DFT results

Within GGA-PBEsol, gallium at the gold position (site 3 of 3) in orthorhombic Pd$_{2}$Au$_{5}$Zn [Pbam] (1 out of 20) is found to have an energy of substitution of -1.00 eV.
Palladium at the niobium position in Cr3Si-type Nb$_{3}$Rh (1 out of 24) was studied in GGA-PBEsol, where its energy of substitution equals 0.05 eV.
Sn substituting for Ta (site 2 of 2) in HfTa2NbC4 [Pmm2] (1 in 8) was studied in r²SCAN, where its energy of substitution equals 5.45 eV.
Ta substituting for Nb in YNbSi [P4/nmm] (1 in 8) was studied in GAM (remark: doubtful: it includes the strain energy of another functional's geometry), where its energy of substitution equals 0.09 eV.